Simulation summary

At the r2SCAN+rVV10 level, NaH<sub>6</sub>TeO<sub>6</sub>F [No. 146] shows a zz component of the F electric-field-gradient tensor in its principal axis system of -4.59 ×10²¹ V/m² and an asymmetry parameter η of the F EFG tensor of 0.00. According to r2SCAN meta-GGA, Sn<sub>8</sub>AgLa<sub>2</sub> [No. 123] has a width of the energy range where the principal components of Re ε differ in sign of 0.00 eV and a mean interband ε″ (800–2500 nm) of 70. At the r2SCAN meta-GGA level, Sn<sub>4</sub>Ga<sub>3</sub>AuSr<sub>2</sub> [No. 115] shows a Fermi-level DOS including spin-orbit effects of 0.25 per eV per atom. According to r2SCAN meta-GGA, Mo<sub>3</sub>W<sub>4</sub> [No. 139] has an imaginary part of the interband dielectric function at 0.5 eV of 27, an imaginary part of the interband dielectric function at 0.75 eV of 25, an imaginary part of the interband dielectric function at 1 eV of 21, an imaginary part of the interband dielectric function at 1.25 eV of 18, an imaginary part of the interband dielectric function at 1.5 eV of 19 and an imaginary part of the interband dielectric function at 2 eV of 29. At the HSE06 hybrid DFT level, Rb<sub>4</sub>AtBr<sub>3</sub> [No. 65] shows a calculated electronic band gap of 4.43 eV. At the HSE06 hybrid DFT level, PtMn<sub>2</sub>Br<sub>8</sub> [No. 12] shows a largest sphere-integrated Mn moment magnitude of 4.39 μB. According to r2SCAN meta-GGA, In<sub>3</sub>Zr<sub>5</sub>Mg [No. 193] has a magnitude of C<sub>Q</sub>(In) of 111 MHz and an In NQR frequency ν<sub>NQR</sub> (highest line) of 17.7 MHz. At the HSE06 hybrid DFT level, Rb<sub>2</sub>Cs<sub>2</sub>Sb<sub>2</sub>O<sub>5</sub> [No. 8] shows a calculated lowest direct bandgap of 3.91 eV, a calculated SOC-corrected band gap of 3.90 eV and a calculated E<sub>g</sub>^dir (with SOC) of 3.90 eV. At the r2SCAN meta-GGA level, GaNb<sub>2</sub>N [No. 194] shows a bare intraband plasma frequency ħω_p of 3.12 eV, a minimum unscreened ħω_p over polarizations of 2.76 eV, a position of the lowest plasmon resonance of 17.00 eV, a percentage of solar radiation absorbed by an opaque slab of 45 %, a T<sub>vis</sub> of a 10 nm film of 14 % and a width of the energy range where the principal components of Re ε differ in sign of 0.00 eV. According to r2SCAN+U, CoAgF<sub>4</sub> [No. 14] has a zz component of the Ag electric-field-gradient tensor in its principal axis system of 5.23 ×10²¹ V/m², an asymmetry parameter η of the Ag EFG tensor of 0.96, a zz component of the Co electric-field-gradient tensor in its principal axis system of 14.6 ×10²¹ V/m², an asymmetry parameter η of the Co EFG tensor of 0.17, a magnitude of C<sub>Q</sub>(Co) of 148 MHz and a Co NQR frequency ν<sub>NQR</sub> (highest line) of 31.6 MHz. According to r2SCAN+rVV10, Sn<sub>3</sub>AgK<sub>3</sub>Se<sub>8</sub> [No. 125] has a bulk modulus B<sub>0</sub> of 22 GPa. At the r2SCAN meta-GGA level, InNp2F8 [C2/m] shows a total magnetic moment per atom of 0.64 Bohr magnetons per atom.